In2O3:Ce (Ia-3, 6.25% of In sites, [Ce] = 1.9×10²¹ cm⁻³), neutral dopant in a periodic supercell, site coordinated by 6 O, undoped r2SCAN lattice parameters, site symmetry 2, without SOC; r²SCAN (remark: not checked against measurements; another form is close in energy, and other methods may prefer it; the band is ill-defined, so it's taken as rigid; dopant states pin the Fermi level, so the carrier count is an estimate); Fermi level above the conduction band edge 1.007 eV
alpha-Al2O3 (R-3c), Fe on Al's site, charge +1, 2 unpaired electrons, no free-carrier scattering, 1e20 defects/cm³; HSE06 (partly with r2SCAN force constants) + T-matrix and Boltzmann transport (remark: the same calculation in r2SCAN missed its lab check on dopants that give free carriers; leaves out scattering by the defect's spin or reorientation; the change in the bonds probably reaches beyond the atoms calculated); mean phonon-defect scattering rate from the mass change alone (2 THz) 0.093 ns⁻¹; mean phonon-defect scattering rate from the mass change alone (3 THz) 0.58 ns⁻¹; mean phonon-defect scattering rate from the mass change alone (4 THz) 2.5 ns⁻¹; mean phonon-defect scattering rate from the mass change alone (6 THz) 43 ns⁻¹; mean phonon-defect scattering rate from the mass change alone (8 THz) 71 ns⁻¹; mean phonon-defect scattering rate from the mass change alone (12 THz) 32 ns⁻¹
elementary step CH3CHCHCH2* + * → CH2CHCHCH2* + H* on Ir(100); RPBE//rev-vdW-DF2; activation barrier from the adsorbed reactant 0.53 eV
hydroxyl-covered m-HfO2(001) bearing 7.6 bridging OH/nm², ordered monolayer of the silanetriol C10H7F17O3Si (O-H* + R-Si(OH)3 → O-Si(OH)2R* + H2O, R = 1H,1H,2H,2H-perfluorodecyl), surface density 3.79 molecules per nm², 1 in each cell; optB88-vdW on rev-vdW-DF2 geometries (remark: this kind of calculation missed its lab check; such changes were mostly too negative; the silanes aren't cross-linked); change in work function on coating (the step in the vacuum level, with no band bending) 1.24 eV
elementary step CHCHCHCCH* + * → CHCHCH* + CHC* on Al-terminated NiAl(100); rev-vdW-DF2; C-C distance in the transition state (breaking bond) 2.21 Å; magnitude of the transition state's imaginary frequency (rigid slab) 302 cm-1; net Bader charge on the adsorbate in the transition state -4.01 e; zero-point correction to the forward barrier -0.07 eV
In–O bond cleavage by H3PO4 in the indium silicate cluster model In(OH)2(H2O)-OSi(OH)3 in aqueous solution, plus 3 explicit H2O, etchant conc. 1 M, route beginning with attachment of the incoming group to the metal; ωB97M-V/SMD//B3LYP-D4 (remark: this method missed its lab check; includes the metal's uptake of water; the metal may hold too few waters; forms with a further bridge, which can be much lower, were left out); Gibbs energy of the reactant complex relative to the separated reactants (25 °C) -63.9 kJ/mol; Gibbs energy of the first transition state relative to the separated reactants (In-O forms, 25 °C) -48.9 kJ/mol; Gibbs energy of the first intermediate relative to the separated reactants (with the bond whole and a new group other than water on the metal, 25 °C) -92.1 kJ/mol; Gibbs energy of the second transition state relative to the separated reactants (2 H transfers, 25 °C) -61.9 kJ/mol; Gibbs energy of the second intermediate relative to the separated reactants (with the bond whole and a new group other than water on the metal, 25 °C) -76.6 kJ/mol; Gibbs energy of the third transition state relative to the separated reactants (In-O breaks, 25 °C) -46.9 kJ/mol
amorphous InGaZnO4 surface model (OH coverage = 6.9 nm⁻²), band of the O-H stretch of hydrogen-bonded OH bonded to Ga and In (one mode per cell) at the reacting site before the step O-GaMe2* + H2O → O-GaMe(OH)* + CH4 (earlier: GaMe3 binds at O-H and loses Me as CH4), lateral cell size 1.2 nm²; rev-vdW-DF2 (remark: one small patch, and a learned potential made the glass); mean length of the stretching bonds 0.994 Å
bare CoSi2(111), ending in a Si-Co-Si trilayer, ordered monolayer of the carboxylic acid C19H38O2 (R-COOH → RCOO* + ½ H2, R = octadecyl), 5.47 molecules per nm², 2 per cell; rev-vdW-DF2 (remark: not checked against measurements); reaction energy per molecule (from the uncoated surface and the gas, negative if favourable) -1.29 eV; reaction energy per area (from the uncoated surface and the gas, negative if favourable) -7.1 eV/nm²; work function of the uncoated surface 5.30 eV
rutile stannic oxide (P4_2/mnm, tetragonal), point defect Hg_Sn, overall spin moment 2 μB when the defect charge is 0, 1 μB when it is -1; HISS; mass-weighted displacement ΔQ between the charge states (0/-1) 1.65 amu^½ Å; largest displacement of an atom between the charge states (0/-1) 0.17 Å
beta-silicon nitride, point defect Ir_i, charge +2, spin 1/2, about Ci symmetry, nucleus: Si with 4 N at 1.71 to 1.76 Å, 3.51 Å from the atom with the most spin, mean of 2 alike; HSE06 (remark: the isotropic part lacks core polarization); isotropic ²⁹Si hyperfine coupling a 4.18 MHz; axial ²⁹Si hyperfine coupling b (A∥ = a + 2b) -0.43 MHz
gaseous Hf(OSi(OSiH3)2(cyclo[C(CH3)CHCHCHCH]))(CH3O)(MeCp)(CH3); ωB97X-D3(BJ); dipole moment 1.96 D
amorphous In-Ga-Zn oxide (In:Ga:Zn = 3:1:1), In atom (with a share of the trapped electrons; neighbours O at 2.15, 2.18, 2.23, 2.53 and 2.65 Å; nearest metal Zn at 3.13 Å; 1.75 Å from the defect) at an O vacancy (charge 0; the missing O was bonded to 2 In and 2 Zn; nearest metals In at 1.6 Å, In at 1.8 Å, Zn at 2.3 Å, Zn at 2.5 Å and Zn at 3.2 Å); LAK on r2SCAN geometries (remark: such values missed their lab check, which had only other elements; a learned potential made the glass; includes a lasting rearrangement of the glass); quadrupole coupling C_Q of ¹¹⁵In -210 MHz; field-gradient asymmetry η 0.06
amorphous In2O3, In atom (neighbours O at 2.10, 2.11, 2.12 and 2.16 Å; H at 1.99 Å; nearest metal In at 3.09 Å; 1.99 Å from the defect) at an O vacancy holding two H (charge 0; as two H on metals; the missing O was bonded to 4 In; nearest metals In at 2.0 Å, In at 2.2 Å, In at 2.3 Å, In at 2.4 Å and In at 3.3 Å); LAK ΔSCF on r2SCAN geometries (remark: not checked against measurements; a learned potential made the glass); core-level In 3d binding-energy shift (relative to its element's mean in the defect-free film) 0.33 eV
a Si dangling bond (backed by two C and one O) near the interface of SiO2 on 3C-SiC(001), 0.8 Å into the 3C-SiC from interface 1, total charge 0, reaction: Si• + H2O → Si-OH + H; HISS (remark: one path at one site in one model; the bonds that change differ from those named; not checked against measurements); energy of the initial state relative to the neutral dangling bond alone and H2O in the gas -0.15 eV
a-GaZnO (Ga:Zn = 5:1), Ga atom (bonded to 4 O; to 5 O without the defect; 3.74 Å from the defect) at an O vacancy holding one H (charge +1; as H on metal; the missing O was bonded to 3 Ga; nearest metals Ga at 1.8 Å, Ga at 2.3 Å, Ga at 3.1 Å, Zn at 3.1 Å and Ga at 3.5 Å); r²SCAN (remark: such values missed their lab check; a learned potential made the glass); quadrupole coupling C_Q of ⁷¹Ga 22.8 MHz; field-gradient asymmetry η 0.75
Ge(110)–H (one H per surface Ge) after uptake of 0.7 O per nm², reaction O(g) → O(surface), lateral cell area of 1.36 nm²; rev-vdW-DF2//r2SCAN+rVV10 (remark: r2SCAN+rVV10 missed its lab check on metals); mean reaction energy (from zero up to this coverage) -5.60 eV
pristine InP(110), N atom (bonded to 2 C and Hf, and to In of the surface) of intact adsorbed HfCp(NMe2)3, adsorbed at a surface density of 0.68 × 10¹⁴ per cm²; r2SCAN on r2SCAN+rVV10 geometries; Bader charge of N (ground state) -1.27 e; Bader charge of N (with the core hole, counting its charge) -1.21 e; adsorbate's gain of Bader electrons with the core hole (which overstates the charge transfer) 0.25
α-quartz SiO2(10-10) with 7.6 vicinal silanols per nm², lateral cell area of 1.31 nm²; HSE06//r2SCAN+rVV10; highest occupied level of the slab's upper half (relative to vacuum) -9.40 eV; lowest unoccupied level of the slab's upper half (relative to vacuum) -1.43 eV
clean Ru(0001), band of the umbrella of CH3 bonded to N (mixed with the antisymmetric deformation of CH3 bonded to Si; 2 modes per cell) at the reacting site after the step SiMe3* → SiMe2* + Me* (earlier: SiMe3(NMe2) dissociates at its bond to NMe2), lateral cell size 1.0 nm²; PBEsol (remark: such values missed their lab check in r2SCAN+rVV10; the product may have lower forms); harmonic wavenumber (intensity-weighted mean) 1377 cm-1
a-InGaO (In:Ga = 1:2), O atom (bonded to 2 In and 2 Ga; 3.52 Å from the defect) at an O vacancy with one H 2.7 Å away (charge -1; as H on metal; the missing O was bonded to 1 In and 2 Ga; the metals nearest to the vacant site are Ga at 0.8 Å, In at 2.3 Å, Ga at 2.8 Å, Ga at 3.2 Å and Ga at 3.5 Å); r²SCAN (remark: not checked against measurements; a learned potential made the glass; metals trap two of the electrons, and in HSE06 such forms are almost never as stable as charge +1; without the cell's charged background, about 0.2 eV higher per unit of positive charge; with the core hole its sign may differ); initial-state O 1s binding-energy shift (relative to its element's mean in the defect-free film) -0.34 eV; initial-state O 1s binding-energy shift (relative to the same atom without the defect) 0.08 eV
bulk SnF4 (I4/mmm), etch reaction SnF4(s) + 3 CH3OH(g) → SnF(OCH3)3(g) + 3 HF(g); rev-vdW-DF2//r2SCAN+rVV10 (remark: only r2SCAN+rVV10 has a lab check's verdict); overall reaction energy per atom removed 2.20 eV
aqueous cleavage of the Si-O bond of Si(OH)3-OH by F⁻ with NH4⁺, associative alternative to the most favorable pathway found, 1 M etchant as a preformed complex, 3 added explicit waters; r2SCAN-D4/SMD//B3LYP-D4 (remark: this method missed its lab check; a structure keeps a stray imaginary mode); Gibbs energy barrier at 25 °C (largest rise from the reactants or any minimum reached first) 49.1 kJ/mol
O vacancy close to the GaN(0001)/HfO2 interface, interface 1, GaN (0001) (Ga face)/amorphous HfO2, d = 0.8 Å into the HfO2; r²SCAN (remark: one site in one model; a metastable level in HSE06; includes a wider rearrangement of the stack; a lower structure may be missing; the same calculation in HSE06 missed its lab check); transition level above valence band of GaN (+2/+1) 1.38 eV
Si substituting for Ga near the a-SiO2/a-InGaZnO4 interface, 4-coordinated site (all O) in amorphous InGaZnO4, 0.7 Å away from interface 2; HISS (remark: one site in one model; shallow levels aren't counted); stable charge across the gap of amorphous InGaZnO4 1 e
monoclinic zirconium oxide (P2_1/c, monoclinic), Al_Zr-H_i complex, charge -1, spin 1/2, about C1 symmetry, nucleus: Al with 6 O at 1.88 to 2.10 Å, part of the defect, 4.25 Å from the atom with the most spin; DD-PBE0 on HSE06 geometries (remark: this charge is never the stable one); quadrupole coupling eQVzz/h of ²⁷Al 5.69 MHz; net spin on the atom (in its Voronoi cell) 0.000 electrons
HF2⁻/NH4⁺ attack on the Si–O bond of Si(NH2)(OH)2–OSiH3 (SiON cluster model) in water, associative reaction path, 1 M etchant as a preformed complex, 3 added explicit waters; r2SCAN-D4/SMD//B3LYP-D4 (remark: this method missed its lab check; the change with temperature is unreliable; probably overstates the barrier, as another protonated group would leave first; a lower path may exist); log10 of the Eyring rate per bond in s⁻¹ (80 °C, 1 mol/L of preassociated etchant) 4.7
Ga replacing Al near the interface between an Al2O3 overlayer and Al0.25Ga0.75N(0001), a-Al2O3/Al0.25Ga0.75N(000-1) N-face, interface 2, 0.9 Å into the a-Al2O3, site bonded to 1 N and 3 O; r²SCAN (remark: one site in one model; shallow levels aren't counted); stable charge across the gap of Al0.25Ga0.75N 0.00 e
sinoite (disilicon dinitride oxide), point defect Bi_Si, charge -2, spin 1/2, about C1 symmetry, nucleus: Bi with 1 O at 2.08 Å and 1 N at 2.24 Å, part of the defect and with the most spin; HSE06 (remark: this charge is never the stable one; the isotropic part lacks core polarization); principal ²⁰⁹Bi hyperfine value (smallest in size) 92.4 MHz; principal ²⁰⁹Bi hyperfine value (middle in size) -2279 MHz; principal ²⁰⁹Bi hyperfine value (largest in size) -2287 MHz
amorphous oxide with a metal composition of In:Ga:Zn = 1:2:1, O atom (bonded to 2 In and 2 Zn; 3.00 Å from the defect) at interstitial H (charge +1; as a hydroxyl; nearest metals Ga at 2.5 Å, Zn at 2.5 Å, Zn at 2.6 Å, In at 2.8 Å and Ga at 3.0 Å); HSE06 on r2SCAN geometries (remark: such values missed their lab check; a learned potential made the glass; the sign means little, as η is near 1); quadrupole coupling C_Q of ¹⁷O -2.62 MHz
tungsten carbide (P-6m2, hexagonal), vacancy-mediated antimony diffusion, substitutional on the W site, paired with V_W; r²SCAN (remark: not checked against measurements; activation energies built on it missed their lab check); migration barrier (within the (001) plane) 4.06 eV; upper bound on the migration barrier (in all three dimensions) 4.19 eV; top of the highest hop in which the guest moves (above the lowest guest-vacancy pair) 1.00 eV
amorphous Ga2O3, H atom (neighbours Ga at 1.56 Å (which has 4 O); nearest O at 2.52 and 2.63 Å) at an O vacancy with one H 3.0 Å away (charge -1; as H on metal; the missing O was bonded to 3 Ga; the metals nearest to the vacant site are Ga at 1.0 Å, Ga at 1.8 Å, Ga at 2.5 Å, Ga at 3.0 Å and Ga at 3.2 Å); LAK on r2SCAN geometries (remark: such values missed their lab check, which had only other elements; a learned potential made the glass; metals trap two of the electrons; includes a lasting rearrangement of the glass); quadrupole coupling C_Q of ²H 0.075 MHz; field-gradient asymmetry η 0.09
clean Cu(100), F atom (bonded to 2 Cu of the surface; one of 2 alike) of reacted F2 (split into 2 × F (on Cu)), adsorbed at a surface density of 0.99 × 10¹⁴ per cm²; PBEsol ΔSCF on r2SCAN+rVV10 geometries (remark: its lab check passed, but had no case like this; other products may be lower); core-level F 1s binding energy (from the Fermi level, calibrated to one measured line) 682.90 eV